DFT results

compound	symmetry	system	functional	remark	result
amorphous indium gallium zinc oxide with an atomic ratio of In:Ga:Zn = 5:1:6	-	H atom (neighbours Ga at 1.64 Å (which has 3 O), Zn at 1.86 Å (3 O); nearest O at 2.75 and 2.87 Å) at an O vacancy holding one H (charge +1; as H on metal; the missing O was bonded to 1 In, 1 Ga and 1 Zn; nearest metals Ga at 1.8 Å, Zn at 2.0 Å, In at 2.5 Å, Zn at 3.3 Å and In at 3.8 Å)	LAK on r2SCAN geometries	such values missed their lab check, which had only other elements; a learned potential made the glass	nuclear quadrupole coupling constant C_Q of ²H 0.064 MHz; asymmetry parameter of the nuclear quadrupole interaction 0.40
amorphous InGaZnO4 cooled from the melt at 3 K/ps	-	In atom (neighbours O at 2.13, 2.16, 2.18, 2.18 and 2.22 Å; nearest metal Ga at 3.10 Å; 2.36 Å from the defect) at an O vacancy (charge +1; the missing O was bonded to 3 In; nearest metals In at 1.8 Å, In at 2.3 Å, In at 2.4 Å, Ga at 2.9 Å and Ga at 3.5 Å)	LAK on r2SCAN geometries	not checked against measurements; a learned potential made the glass; it may ionize in a larger cell; the isotropic part lacks core polarization; this form is never the stable one in HSE06	¹¹⁵In isotropic hyperfine coupling constant 186 MHz; ¹¹⁵In hyperfine coupling tensor principal component (smallest in magnitude) 180 MHz; ¹¹⁵In A-tensor principal value (middle by absolute value) 180 MHz; principal hyperfine parameter Aii of ¹¹⁵In (largest in magnitude) 199 MHz
Al6Re	Cmcm, No. 63	V_Al-V_Re divacancy	RPBE	the same calculation in r2SCAN missed its lab check on diffusion in compounds; a lower path may exist; may depend on the cell's size	Em (∥ a) 3.44 eV; activation energy for diffusion along a (formation + migration), stoichiometric crystal at 300 °C 5.14 eV; migration barrier along the a axis relative to the lowest metastable state on the path 2.92 eV; migration barrier along b 3.44 eV; E_f + Em for diffusion along [010], stoichiometric crystal at 300 °C 5.14 eV; Em (∥ b) from the lowest metastable minimum on the path 2.92 eV
OH-terminated β-Ga2O3(010) with 5.8 terminal OH/nm² plus 5.8 bridging OH/nm²	-	reaction O-GaMe2* + O3 → O-GaMe(OOOMe)* (oxidant's insertion; following O-H* + GaMe3 → O-GaMe2* + CH4; the grafted Ga is bonded to one O and one OH of the surface), A = 1.37 nm² per surface cell	r2SCAN+rVV10	an electron probably moves on adsorption; the surface has already gained unpaired spins	ΔZPE_ads before reaction -0.04 eV
AlN(10-10), with one NH2 on each top Al and one H on each top N	-	reaction N-H* + GaMe3 → N-GaMe2* + CH4 (first ligand exchange), 0.93 nm² cell	HSE06-D3(BJ)//r2SCAN+rVV10	not checked against measurements; includes a rearrangement after desorption	ΔE for desorption of the volatile product -0.11 eV
wurtzite AlN with La on 16.7% of the cation sites	-	(0001) film at -2% biaxial strain, one quasi-random Al40La8N48 cell, uniform polarization reversal through the layered hexagonal structure	r2SCAN+rVV10	not checked against measurements	ferroelectric switching barrier 481.3 meV per formula unit; total energy change on polarization reversal with the dopant configuration frozen 10.9 meV per formula unit; ferroelectric polarization Ps along c, half of the total reversal 2P_s 131.3 μC/cm²
amorphous Si3N4 with 4.3 NH2 and 4.3 NH per nm²	-	reaction N-H* + Hf(NO3)4 → N-Hf(NO3)3* + HNO3 at a full inhibitor layer of acetylacetone (enol) (bound by Hacac + NH2* → C5H7O2* + NH3; 3.4 per nm²), less one molecule per cell,, 1.16 nm² cell	rev-vdW-DF2//r2SCAN+rVV10	not checked against measurements; its edge-sharing tetrahedra may be unusually reactive; one patch of a glass that a learned potential made; the slab has a lower form	reaction energy including product desorption, relative to the separated reactants 0.84 eV
Pb-alloyed RP Sr2TiO4 (1 Sr → Pb per 4 f.u.)	-	stress-free, space group Cm	DD-PBE0 on r2SCAN+rVV10 geometries	not checked against measurements	calculated energy gap 2.53 eV